Tetrakis(dimethylamido)molybdenum adsorbed on a full inhibitor layer of bis(dimethylamino)dimethylsilane (bound by SiMe2(NMe2)2 + H* → SiC4H12N* + C2H7N; 2.1 per nm²) on amorphous SiO2 with 4.1 OH/nm² (cell footprint 1.45 nm²) was studied in transition-state theory on HSE06-D3(BJ)//r2SCAN+rVV10 (remark: not checked against measurements; one patch of a glass that a learned potential made; the slab has a lower form; with estimated vibrations), where its log10(k_des/s⁻¹) for molecular desorption at 150 °C equals 12.0.

The reaction [C2H5O]* + Hf(NMe2)4 → NMe2* + [C2H5O]Hf(NMe2)3 (Hf(NMe2)4 = tetrakis(dimethylamido)hafnium) at a full inhibitor layer of ethanol (bound by EtOH → C2H5O* + ½ H2; 7.8 per nm²) on bare TaN(100) (cubic, distorted) (1.54 nm² surface unit cell, gas-phase pressure of 10 Pa) was studied in transition-state theory on r2SCAN+rVV10 (remark: not checked against measurements; a structure isn't fully relaxed; a surface atom is drawn up, over an unknown barrier; from a constrained structure, not a true saddle; its electronic state is in doubt; the ideal slab's distortion is peculiar to this cell; with estimated vibrations), where its activation energy of the reaction from the adsorbed state, from the local Arrhenius slope at 250 °C equals 3.94 eV, its log10 of the first-order pre-exponential factor for reaction of the adsorbed species in s⁻¹ at 250 °C equals 6.6, its log10 k_fwd (k_fwd in s⁻¹, adsorbed reactant) at 250 °C equals -31.4 and its log10 of the reaction probability at 250 °C equals -46.0.

Within rev-vdW-DF2//r2SCAN+rVV10, the reaction Si-H* + MoCl5 → Si-MoCl4* + HCl on H-terminated Si(110) (one H per top-layer Si atom) (cell footprint 1.25 nm²) (remark: not checked against measurements) is found to have an energy change of reaction from isolated reactants to adsorbed products of 0.53 eV, an energy of the separated products relative to the separated reactants of 0.70 eV, a net reaction energy with reactants and products at infinite separation and the surface annealed of 0.40 eV and an energy cost of desorbing the volatile by-product of 0.17 eV.

Within transition-state theory on optB88-vdW//r2SCAN+rVV10, the reaction [C6H6N]* + Ru(tmm)(CO)3 → [C6H6N]Ru(tmm)(CO)2* + CO (Ru(tmm)(CO)3 = tricarbonyl(trimethylenemethane)ruthenium) at a full inhibitor layer of aniline (bound by aniline → C6H6N* + H*; 3.6 per nm²) on bare Si-Co-Si-terminated CoSi2(111) surface (1.10 nm² surface unit cell, gas-phase pressure of 10 Pa) (remark: not checked against measurements; from a constrained structure, not a true saddle; with estimated vibrations) is found to have a log10 k_fwd (k_fwd in s⁻¹, adsorbed reactant) at 250 °C of -39.4.

Within rev-vdW-DF2//r2SCAN+rVV10, the reaction C10H23Si* + H2 → C10H24Si + H* at a full inhibitor layer of (dimethylamino)dimethyl(octyl)silane (bound by SiMe2(nOct)(NMe2) + H* → SiC10H23* + C2H7N; 2.7 per nm²) on amorphous Al2O3 with 7.2 OH per nm² (1.11 nm² cell) (remark: r2SCAN+rVV10 missed its lab check on layers' densities and losses; a lower path may exist; crowded by its periodic images; one patch of a glass that a learned potential made; the slab has a lower form) is found to have an apparent barrier (transition state vs. separated reactants) of 2.22 eV.

The reaction C5H7O2* + H* → Hacac at a full inhibitor layer of acetylacetone (enol) (bound by Hacac + OH* → C5H7O2* + H2O; 2.5 per nm²) on amorphous-like RuO2 layer on Ru(0001) with 3.8 surface OH per nm² (modelling Ru's native oxide) (cell footprint 1.57 nm²) was studied in rev-vdW-DF2//r2SCAN+rVV10 (remark: r2SCAN+rVV10 missed its lab check on layers' densities and losses; a higher saddle may lie on the way; a structure isn't fully relaxed; its electronic state is in doubt; one patch of a glass that a learned potential made; other bonds change too), where its activation energy equals 2.32 eV.

Bis(ethylcyclopentadienyl)ruthenium adsorbed on a full inhibitor layer of 1,2-ethanedithiol (bound by ethanedithiol + NH2* → C2H5S2* + NH3; 3.4 per nm²), less one molecule per cell, on amorphous Si3N4 with 4.3×10¹⁴ cm⁻² NH2 and 4.3×10¹⁴ cm⁻² NH (cell footprint 1.16 nm²) was studied in transition-state theory on ωB97M-V//r2SCAN+rVV10 (remark: not checked against measurements; one patch of a glass that a learned potential made; the reference layer relaxed to a lower form; the slab has a lower form; with estimated vibrations), where its activation energy for molecular desorption from the Arrhenius equation at 250 °C equals 0.85 eV, its log10(k_des/s⁻¹) for molecular desorption at 150 °C equals 8.1, its log10(k_des/s⁻¹) for molecular desorption at 250 °C equals 10.0 and its log10(k_des/s⁻¹) for molecular desorption at 350 °C equals 11.3.

The reaction MoCl5 → MoCl4* + Cl* at a full inhibitor layer of (dimethylamino)trimethylsilane (bound by SiMe3(NMe2) → SiC3H9* + C2H6N*; 1.1 per nm²) on Ru(0001) with a (2×2) overlayer of 0.25 ML O in hcp hollow sites (cell footprint 1.76 nm²) was studied in rev-vdW-DF2//r2SCAN+rVV10 (remark: not checked against measurements; the inhibitors move aside, over an unknown barrier), where its apparent barrier (transition state vs. separated reactants) equals -3.13 eV, its activation barrier from the adsorbed state equals 0.39 eV, its TS energy on the inhibited surface relative to that on the uninhibited surface, each at its best site equals 0.35 eV and its energy change of reaction from isolated reactants to adsorbed products equals -3.90 eV.

Tetrakis(dimethylamido)hafnium adsorbed on a full inhibitor layer of p-toluidine (bound by toluidine + OH* → C7H8N* + H2O; 4.2 per nm²) on amorphous HfO2 with 6.7 OH/nm² (cell footprint 1.19 nm²) was studied in transition-state theory on ωB97M-V//r2SCAN+rVV10 (remark: not checked against measurements; one patch of a glass that a learned potential made; with estimated vibrations), where its log10(k_des/s⁻¹) for molecular desorption at 150 °C equals 11.3 and its log10(k_des/s⁻¹) for molecular desorption at 250 °C equals 12.8.

The reaction [C2H3O2]* + MoO2Cl2 → Cl* + [C2H3O2]MoO2Cl* at a full inhibitor layer of acetic acid (bound by AcOH + OH* → C2H3O2* + H2O; 4.1 per nm²) on model native oxide of Mo: a-MoO3, 4.1 OH nm⁻² (cell footprint 1.46 nm²) was studied in optB88-vdW//r2SCAN+rVV10 (remark: not checked against measurements; a structure isn't fully relaxed; from a constrained structure, not a true saddle; one patch of a glass that a learned potential made; the reference layer relaxed to a lower form), where its apparent barrier (transition state vs. separated reactants) equals 0.07 eV and its activation barrier from the adsorbed state equals 0.87 eV.

The reaction C3H8N* + H2 → NMe3 + H* at a full inhibitor layer of trimethylamine (bound by NMe3 → C3H8N* + ½ H2; 3.3 per nm²) on bare molybdenum(110) (1.54 nm² surface unit cell, gas-phase pressure of 10 Pa) was studied in transition-state theory on optB88-vdW//r2SCAN+rVV10 (remark: r2SCAN+rVV10 missed its lab check on layers' densities and losses; the loss may only thin the layer; the saddle may be that of another motion), where its log10 of the site-normalised net rate (s⁻¹) at 150 °C, parallel reactions not considered equals -6.1, its log10 of the site-normalised net rate (s⁻¹) at 250 °C, parallel reactions not considered equals -2.3, its log10 of the site-normalised net rate (s⁻¹) at 350 °C, parallel reactions not considered equals 0.2 and its log10 of the site-normalised net rate (s⁻¹) at 450 °C, parallel reactions not considered equals 1.4.

Within transition-state theory on rev-vdW-DF2//r2SCAN+rVV10, the reaction Mo(NMe2)3* + H2 → MoH(NMe2)2* + HNMe2 on TiN(111), with a full layer of O in the places of the next N, and H on one O in three, carrying the product of O-H* + Mo(NMe2)4 → O-Mo(NMe2)3* + HNMe2 (0.93 nm² surface unit cell, gas-phase pressure of 10 Pa) (remark: not checked against measurements; the precursor's own reaction is doubtful) is found to have an activation energy of the reaction from the adsorbed state, from the local Arrhenius slope at 250 °C of 1.65 eV, a log10 k_fwd (k_fwd in s⁻¹, adsorbed reactant) at 250 °C of -4.9, a log10(k_rev/s⁻¹) at 250 °C of 7.4 and a log10 of the reaction probability at 250 °C of -17.7.

The reaction C4H9S* + NH3 → BuSH + NH2* at a full inhibitor layer of butanethiol (bound by BuSH → C4H9S* + ½ H2; 6.1 per nm²) on bare tungsten(110) (cell footprint 1.48 nm²) was studied in RPBE//r2SCAN+rVV10 (remark: r2SCAN+rVV10 missed its lab check on layers' densities and losses; includes a rearrangement of the surface), where its activation barrier from the adsorbed state equals 1.35 eV.

Within transition-state theory on optB88-vdW//r2SCAN+rVV10, the reaction Hf(NMe2)4 → C8H23HfN4* + H* (by C-H scission; Hf(NMe2)4 = tetrakis(dimethylamido)hafnium) at a full inhibitor layer of butanal (bound by butanal → C4H7O* + ½ H2; 6.1 per nm²) on bare cobalt(0001) (1.47 nm² surface unit cell, gas-phase pressure of 10 Pa) (remark: not checked against measurements; a structure isn't fully relaxed; from a constrained structure, not a true saddle; the final products' energy is unknown; the inhibitors move aside, over an unknown barrier; with estimated vibrations) is found to have a log10 of the site-normalised net rate (s⁻¹) at 150 °C, parallel reactions not considered of -59.8, a log10 of the site-normalised net rate (s⁻¹) at 250 °C, parallel reactions not considered of -49.4 and a log10 of the site-normalised net rate (s⁻¹) at 350 °C, parallel reactions not considered of -42.3.

Within rev-vdW-DF2//r2SCAN+rVV10, the reaction C4H11O3Si* + H2 → Si(nBu)(OH)3 + H* at a full inhibitor layer of butyltrihydroxysilane (bound by Si(nBu)(OH)3 → SiC4H11O3* + ½ H2; 5.4 per nm²) on bare Cu(111) (1.48 nm² cell) (remark: r2SCAN+rVV10 missed its lab check on layers' densities and losses; the reference surface relaxed to a lower form) is found to have an energy change of reaction from isolated reactants to adsorbed products of 0.45 eV and a net reaction energy with reactants and products at infinite separation and the surface annealed of 1.17 eV.

Within optB88-vdW//r2SCAN+rVV10, MoO2Br2 adsorbed on wurtzite CoO(0001) with 5.7 bridging OH per nm² (a model of native cobalt oxide) (cell footprint 1.40 nm²) (remark: not checked against measurements; includes a rearrangement of the surface; this method nearly closes the oxide's gap) is found to have an adsorption energy for molecular (undissociated) adsorption, negative if favourable of -2.97 eV.

The reaction Ru(acac)3 → C15H20O6Ru* + H* (by C-H scission; Ru(acac)3 = tris(acetylacetonato)ruthenium) on bare C54-TiSi2(001) (1.57 nm² cell, gas at 10 Pa) was studied in transition-state theory on optB88-vdW//r2SCAN+rVV10 (remark: r2SCAN+rVV10 missed its lab check on sticking probabilities; crowded by its periodic images; other bonds change too; the adsorbed molecule has a nearly broken bond; the slab has a lower form), where its activation energy of the reaction from the adsorbed state, from the local Arrhenius slope at 250 °C equals 0.94 eV and its log10 k_fwd (k_fwd in s⁻¹, adsorbed reactant) at 250 °C equals 3.8.

The reaction Ru(dmbd)(CO)3 → Ru(dmbd)(CO)2* + CO* (Ru(dmbd)(CO)3 = tricarbonyl(2,3-dimethylbutadiene)ruthenium) on bare (110) face of NiAl (cell footprint 0.92 nm²) was studied in RPBE//r2SCAN+rVV10 (remark: r2SCAN+rVV10 missed its lab check on barriers; a higher saddle may lie on the way), where its apparent barrier (transition state vs. separated reactants) equals 0.86 eV.

The reaction Mo(C6H6)* + H2 → MoH(C6H6)* + H* (with that H on an atom that held the fragment) on Mo(C6H6)* on a-TiO2 (4.1 OH/nm², formed via Mo(C6H6)2 → Mo(C6H6)* + C6H6) (cell footprint 1.46 nm²) was studied in rev-vdW-DF2//r2SCAN+rVV10 (remark: not checked against measurements; a lower path may exist; one patch of a glass that a learned potential made; the precursor's own reaction is doubtful; the reference surface relaxed to a lower form), where its apparent barrier (transition state vs. separated reactants) equals 1.19 eV.

Within r2SCAN+rVV10, H2O adsorbed on a full inhibitor layer of trimethoxy(propyl)silane (bound by Si(nPr)(OMe)3 + H* → SiC5H13O2* + CH4O; 2.0 per nm²) on amorphous WO3 with 4.1 OH/nm² (model of the native oxide on W) (cell footprint 1.46 nm²) (remark: one patch of a glass that a learned potential made) is found to have a nearest-neighbor distance from the molecule's H to surface O of 1.90 Å and an adsorbate net charge from Bader analysis of -0.01 e.

The reaction Hf(NMe2)4 → Hf(NMe2)3* + NMe2* (Hf(NMe2)4 = tetrakis(dimethylamido)hafnium) at a full inhibitor layer of (dimethylamino)trimethylsilane (bound by SiMe3(NMe2) + H* → SiC3H9* + C2H7N; 2.8 per nm²) on hydroxyl-covered wurtzite ZnO(0001) (bridging OH coverage 5.6 nm⁻²) (1.44 nm² surface unit cell, gas-phase pressure of 10 Pa) was studied in transition-state theory on rev-vdW-DF2//r2SCAN+rVV10 (remark: not checked against measurements; an unconfirmed saddle; in the adsorbed product the ligand only bridges to the surface; the polar slab has an unscreened field; the product can fall back, so it assumes a further step that takes 1 s; with estimated vibrations), where its log10 of the site-normalised net rate (s⁻¹) at 150 °C, parallel reactions not considered equals -36.8, its log10 of the site-normalised net rate (s⁻¹) at 250 °C, parallel reactions not considered equals -33.7 and its log10 of the site-normalised net rate (s⁻¹) at 350 °C, parallel reactions not considered equals -31.6.

Within transition-state theory on r2SCAN+rVV10, the reaction Ru(chd)(C6H5)* + H2 → RuH(C6H5)(chd·H)* on Cu2O(100) with 5.6 bridging OH per nm² (a model of copper's native oxide), carrying the product of Ru(C6H6)(chd) → C12H13Ru* + H* (by C-H scission, and then H2O leaves to the gas, taking the surface's OH with it) (1.43 nm² surface unit cell, gas-phase pressure of 10 Pa) (remark: not checked against measurements; a barrierless path may exist; a lower path may exist; the precursor's own reaction is doubtful; with estimated vibrations) is found to have a log10 of the first-order pre-exponential factor for reaction of the adsorbed species in s⁻¹ at 250 °C of 12.2 and a log10 k_fwd (k_fwd in s⁻¹, adsorbed reactant) at 250 °C of -3.9.

Within optB88-vdW//r2SCAN+rVV10, H2 adsorbed on amorphous Ta2O5 with 4.7 OH per square nanometre, following O-H* + MoO2Br2 → O-MoO2Br* + HBr (cell footprint 1.27 nm²) (remark: not checked against measurements; one patch of a glass that a learned potential made; the precursor's own reaction is doubtful; the reference surface relaxed to a lower form; the slab has a lower form) is found to have an adsorption energy for molecular (undissociated) adsorption, negative if favourable of -0.14 eV.

Within r2SCAN+rVV10, the reaction Ru(tmm)(CO)3 → Ru(tmm)(CO)2* + CO* (Ru(tmm)(CO)3 = tricarbonyl(trimethylenemethane)ruthenium) at a full inhibitor layer of butylphosphonic acid (bound by BuPO3H2 → PC4H10O3* + ½ H2; 4.8 per nm²), less one molecule per cell, on bare platinum(111) (cell footprint 1.67 nm²) (remark: the reference layer relaxed to a lower form) is found to have a net Bader charge of the reacting Ru atom at the TS of 0.74 e and a net Bader charge of the reacting C atom at the TS of 0.94 e.